Simulation summary

With G0W0@ωB97X-D3(BJ)//ωB97X-D3(BJ), we obtain for gaseous SbMe2Ph (name: dimethyl(phenyl)antimony) a binding energy of occupied level 1 counted down from the HOMO, degenerate levels counted once of 8.6 eV. Calculations on CuPd (space group Pm$\bar{3}$m) (fully relaxed (110)[1$\bar{1}$1] shear deformation) with r²SCAN (remark: past the first instability in r2SCAN) yield a strain normal to the shear plane at 12.2% shear strain of 1.3 % and a strain normal to the shear plane at 14% shear strain of 1.8 %. Calculations on the gas-phase dissociation Ni(vtms)(CO)3 → Ni(vtms)(CO)2 + CO (vtms: vinyltrimethylsilane) with ωB97M-V//ωB97X-D3(BJ) (remark: not checked against measurements) yield a bond dissociation energy D_0 of 0.55 eV. With PBE0-D3(BJ) on r2SCAN+rVV10 geometries, we obtain for the reaction Zn-O + NH3 → Zn-NH2 + H-O of one molecule with one Zn-O bond in amorphous ZnSnO3 (at the bond with the lowest transition state found) (remark: barely checked against measurements; a learned potential made the glass; probably about 0.2 eV too low, to judge by coupled cluster on molecules; the search is unsure in glasses with a metal; a higher saddle may lie on the way) an E$_{act}$ with respect to the molecule's most favorable state next to the bond of 0.60 eV. With r2SCAN+rVV10//rev-vdW-DF2, we obtain for SiH2Cl2 adsorbed on Si-terminated MnP-type RhSi(011) (axes b < a < c) precovered with 12.6 Si per nm² (1.58 nm² cell) (remark: the same calculation in rev-vdW-DF2 missed its lab check on clean surfaces; an adsorbed state may be short-lived; the search may have missed a lower arrangement of the layer) a change in adsorption energy relative to the clean surface (positive = weaker binding) of 0.10 eV. Calculations on the band of the antisymmetric N-C stretch of CH3 bonded to N (mixed with the rock of CH3 bonded to N; the higher in wavenumber of 2 such; 4 modes per cell) at the reacting site after the step Hf(NMe2)4 → Hf(NMe2)3* + NMe2* on pristine Ge(100) in the p(2×2) asymmetric-dimer structure (computational cell 1.3 nm² in area) with r2SCAN+rVV10 (remark: the product may have lower forms) yield a ν̃_harm of the band's lowest-wavenumber component of 1133 cm-1, a harmonic wave number of the uppermost mode in the band of 1185 cm-1, a harmonic frequency (E ⊥ surface) of 1161 cm-1 and a harmonic frequency for in-plane polarization of 1169 cm-1. Calculations on the etch step (*N)2(*NH)Si(NH2) + HF(g) → (*N)(*NH)SiF(NH2) + *NH (HF breaking the Si-N back bond (to *N), with a neighbouring group of the surface as the proton's relay) on β-Si3N4(0001) with 6.0 NH2 and 6.0 NH per nm² (1.50 nm² cell) with ωB97M-V//r2SCAN+rVV10 with a CCSD(T) cluster correction (remark: not checked against measurements) yield an energy of reaction, separated reactants to product of -0.15 eV. With r²SCAN, we obtain for a Ga atom (bonded to 5 O; 2.62 Å from the defect) at interstitial H (charge -1; as H on metal; nearest metals Zn at 1.6 Å, Ga at 2.6 Å, Zn at 2.7 Å, Zn at 3.0 Å and Ga at 3.0 Å) in amorphous GaZnO_x (Ga/Zn = 1/5) (remark: such values missed their lab check; a learned potential made the glass; usually not the lowest form at this charge; includes a lasting rearrangement of the glass) a gallium-71 quadrupolar coupling C_Q of -13.0 MHz and a quadrupole asymmetry parameter η of 0.55. With HSE06 on r2SCAN geometries, we obtain for an O atom (bonded to 2 Ga and 1 Zn at 1.82 to 2.10 Å) in amorphous In-Ga-Zn oxide (In:Ga:Zn = 1:3:6) (defect-free, quenched sample 5) (remark: such values missed their lab check; a learned potential made the glass) a ¹⁷O quadrupolar coupling constant C_Q of 6.35 MHz. With PBEsol on r2SCAN geometries, we obtain for vacancy-assisted cobalt migration in ZrC (space group Fm$\bar{3}$m) (on the C sublattice, in a pair with one C vacancy) (remark: not checked against measurements; activation energies built on it missed their lab check) an activation energy for migration in three dimensions of 1.97 eV and a highest saddle-point energy for solute jumps, relative to the most stable solute–vacancy pair of 0.44 eV. Calculations on WO$_{2}$Cl$_{2}$(a) → WO$_{2}$Cl(a) + Cl(a) on Si-terminated t-WSi$_{2}$(112) predosed to a coverage of 7.2 H atoms/nm² (slab area 1.24 × 10⁻¹⁴ cm² per cell) with optB88-vdW//rev-vdW-DF2 (remark: the same calculation in rev-vdW-DF2 missed its lab check on clean surfaces' barriers; the saddle has no imaginary mode on a rigid slab; the layer rearranges into a higher form than its reference, and a lower one may exist) yield an E$_{TS}$ relative to the gas-phase reactant of -1.92 eV and a transition-state energy relative to that on the clean surface, both referenced to the gas phase of 0.31 eV. Calculations on Ti_Si at the C core of the 90° Shockley partial dislocation in SiC (space group F$\bar{4}$3m) (Burgers vector 1/6⟨112⟩, line along ⟨110⟩, glide plane (111), core structure: glide set, with the double-period reconstruction, one defect per 12.3 Å of line) with r²SCAN (remark: this method missed its lab check in Si) yield a binding energy to the dislocation in charge state 0 (positive = attractive) of 0.83 eV. With rev-vdW-DF2, we obtain for one Mg atom adsorbed on α-cristobalite SiO$_{2}$(101) with a surface F density of 4.9 nm⁻² (before reaction with the surface) (remark: the same calculation in r2SCAN+rVV10 missed its lab check) an adsorption energy relative to the isolated gas-phase atom (positive = exothermic) of 0.13 eV. Calculations on gaseous In(O2CH) (name: (formato)indium) with binary-encounter-Bethe (BEB) theory on G0W0 levels//ωB97X-D3(BJ) (remark: not checked against measurements) yield a total electron-impact ionization cross section Q$_{ion}$(70 eV) of 9.46 Å², a total electron-impact ionization cross section Q$_{ion}$(100 eV) of 9.57 Å², a total electron-impact ionization cross section Q$_{ion}$(200 eV) of 8.18 Å², a total electron-impact ionization cross section Q$_{ion}$(500 eV) of 5.16 Å² and a total electron-impact ionization cross section Q$_{ion}$(1000 eV) of 3.23 Å². With binary-encounter-Bethe (BEB) theory on G0W0 levels//ωB97X-D3(BJ), we obtain for gaseous AlCl(AsH3) (name: (arsine)chloroaluminium) (remark: not checked against measurements) a total electron-impact ionization cross section Q$_{ion}$(70 eV) of 12.8 Å², a total electron-impact ionization cross section Q$_{ion}$(100 eV) of 11.7 Å², a total electron-impact ionization cross section Q$_{ion}$(200 eV) of 8.48 Å², a total electron-impact ionization cross section Q$_{ion}$(500 eV) of 4.64 Å² and a total electron-impact ionization cross section Q$_{ion}$(1000 eV) of 2.73 Å². Calculations on an In atom (bonded to 5 O; to 6 O without the defect; 2.25 Å from the defect) at an O vacancy (charge +2; the missing O was bonded to 4 In and 1 Zn; nearest metals In at 2.3 Å, In at 2.3 Å, Zn at 2.4 Å, In at 2.4 Å and In at 2.5 Å) in amorphous In-Zn oxide (In:Zn = 2:1) with r²SCAN (remark: not checked against measurements; a learned potential made the glass; without the cell's charged background, about 0.2 eV higher per unit of positive charge; with the core hole its sign may differ) yield an In 1s XPS binding energy shift (initial-state approximation) referenced to the mean of all In sites in the defect-free film of 0.04 eV and a ΔE$_{B}$(In 1s, initial state) with respect to the same site in the defect-free cell of 0.39 eV.